rev-vdW-DF2 predicts that the band of the O-H stretch of weakly hydrogen-bonded OH bonded to Si (the 3rd highest in wavenumber of 3 such; one mode per cell) at the reacting site after the step Hf-O-H* + HfCl4 → Hf-O-HfCl3* + HCl (earlier: HfCl4 binds at O-H and loses Cl as HCl, then H2O replaces the grafted group's Cl with OH, releasing HCl (three times)) on SiO$_2$(101) (α-cristobalite, 4.9 single silanols/nm²) (simulation cell of 1.6 nm²) (remark: not checked against measurements; the product may have lower forms) has an infrared intensity per cell for polarization perpendicular to the surface of 170 km/mol. rev-vdW-DF2 gives the band of the antisymmetric Si-Cl stretch of Cl bonded to Si (one mode per cell) at the reacting site after the step SiHCl3(g) → SiHCl2* + Cl* (at two bonded surface atoms (bare Ge and bare Ge)) on otherwise H-terminated Si(110) (simulation cell of 1.3 nm²) (remark: not checked against measurements; the product may have lower forms) an infrared intensity per cell for polarization perpendicular to the surface of 0.2 km/mol. rev-vdW-DF2 gives the band of the C-H stretch of CH3 bonded to N (the 4th highest in wavenumber of 5 such; 2 modes per cell) at the reacting site after the step Hf(NMe2)4 → Hf(NMe2)3* + NMe2* on bare (0001)-oriented Ru (simulation cell of 1.0 nm²) (remark: not checked against measurements; the product may have lower forms) an infrared intensity per cell for polarization perpendicular to the surface of 0.1 km/mol. PBEsol gives the band of the symmetric Si-Cl stretch of Cl bonded to Si (the 2nd highest in wavenumber of 3 such; one mode per cell) at the reacting site before the step O-Si(SiCl3)Cl2* + H2O → O-Si(SiCl3)Cl(OH)* + HCl (earlier: Si2Cl6 binds at O-H and loses Cl as HCl; SiCl3 = trichlorosilyl) on amorphous InGaZnO$_4$ surface with 6.9 OH groups per nm² (simulation cell of 1.2 nm²) (remark: not checked against measurements; one small patch, and a learned potential made the glass) an infrared intensity per cell for polarization perpendicular to the surface of 17 km/mol.